First-principles data

## NaCdPS4 in I-4, tetragonal
GGA-PBEsol results
me*: 0.41 mₑ